Si2GeN4 in P1 / GGA-PBE / calculated band gap: 4.0 eV